Calculated properties

Task: estimate the GGA-PBE result for an ultrathin sheet of AlGaIn4Se3Te3 (ε_biax = +1.5% in plane) (remark: doubtful).
Answer: electron affinity χ 4.2 eV

Task: estimate the GGA-PBE result for an ultrathin sheet of Mo3S8W (ε_biax = +1.6% in plane).
Answer: electron affinity χ 4.4 eV

Task: estimate the r2SCAN+rVV10 result for an ultrathin sheet of HfS4Zr.
Answer: electron affinity χ 5.2 eV

Q: What does LDA give for an ultrathin sheet of BiSbSe3 (uniaxial strain εxx = -1%, x ∥ shortest lattice vector) (remark: doubtful)?
A: The electron affinity χ is 5.2 eV.

Q: What does PBE+D3(BJ)+SOC give for an ultrathin sheet of indium monoselenide (ε_biax = -1.5% in plane)?
A: The electron affinity χ is 4.4 eV.

Task: estimate the r²SCAN result for an ultrathin sheet of MoS4W (+2% in-plane uniaxial strain perpendicular to the shortest lattice vector, other dimensions fixed).
Answer: electron affinity χ 4.4 eV

Q: What does RPBE+D3 give for an ultrathin sheet of arsenic(III) sulfide?
A: The electron affinity χ is 4.5 eV.

Task: estimate the GGA-PBEsol result for an ultrathin sheet of Ga3SbTe6 (remark: doubtful).
Answer: electron affinity χ 4.6 eV

Q: What does GGA-PBE give for an ultrathin sheet of AsCd2I (remark: doubtful)?
A: The electron affinity χ is 4.1 eV.

Task: estimate the GGA-PBE result for a sheet of WMoTe4 (-1.5% uniaxial strain in its plane, at right angles to a shortest lattice vector).
Answer: electron affinity χ 3.5 eV

Q: What does revPBE give for an ultrathin sheet of germanium monosulfide (ε_biax = +1.2% in plane)?
A: The electron affinity χ is 3.1 eV.

Task: estimate the r²SCAN result for an ultrathin sheet of Ga3In3SSe2Te3 (remark: doubtful).
Answer: electron affinity χ 4.4 eV